According to HSE06 on r2SCAN geometries, the O atom (of those within 4 Å) whose 1s level changes most at an O vacancy holding one H (charge -1; with two electrons trapped on metals) in amorphous oxide with a metal composition of In:Ga:Zn = 3:1:1 (remark: such values missed their lab check; a learned potential made the glass; most sites may ionize in a larger cell; some sites aren't minima in HSE06; some sites include a lasting rearrangement of the glass; most sites are probably less stable than at charge +1) has a size of the quadrupole coupling C_Q of ¹⁷O (mean over the 4 sites where it's bonded to 3 In) of 4.63 MHz, a size of the quadrupole coupling C_Q of ¹⁷O (mean over the 3 sites where it's bonded to 3 In and 1 Ga) of 2.42 MHz, a size of the quadrupole coupling C_Q of ¹⁷O (mean over the 5 sites where it's bonded to 3 In and 1 Zn) of 2.77 MHz and a size of the quadrupole coupling C_Q of ¹⁷O (mean over the 3 sites where it's bonded to 4 In) of 2.53 MHz.
At the HSE06 on r2SCAN geometries level, the O atom (of those within 4 Å) whose 1s level changes most at an O vacancy holding one H (charge -1; with two electrons trapped on metals) in amorphous In-Ga-Zn oxide (In:Ga:Zn = 1:1:2) (remark: such values missed their lab check; a learned potential made the glass; most sites may ionize in a larger cell; some sites include a lasting rearrangement of the glass; most sites are probably less stable than at charge +1) shows a size of the quadrupole coupling C_Q of ¹⁷O (mean over the 3 sites where it's bonded to 1 In, 1 Ga and 2 Zn) of 2.63 MHz, a size of the quadrupole coupling C_Q of ¹⁷O (mean over the 3 sites where it's bonded to 1 In and 3 Zn) of 2.32 MHz and a size of the quadrupole coupling C_Q of ¹⁷O (mean over the 4 sites where it's bonded to 3 Zn) of 4.81 MHz.